Calculated properties

- the gas-phase dissociative ionization e⁻ + IrF6 → IrF5⁺ + F + 2 e⁻: ωB97M-V//ωB97X-D3(BJ) (remark: not checked against measurements) thermochemical threshold at 0 K 15.12 eV
- hydroxylated α-cristobalite SiO2(101) (single silanols, 4.9 OH/nm²), C atom (in C16H42N4Zr; bonded to 2 H, N and C; one of 8 alike) of reacted Zr(NEt2)4 (turned into C16H42N4Zr (with H2 from the slab, on O)), 0.61 nm⁻² coverage: r2SCAN+rVV10 (remark: other products may be lower) shortest C-H bond distance 1.09 Å, length of the longest carbon–hydrogen bond 1.10 Å, internuclear distance of the carbon-nitrogen bond 1.49 Å, bond length d(C-C) 1.52 Å, height above the topmost non-hydrogen atom of the adsorbate-free surface 1.8 Å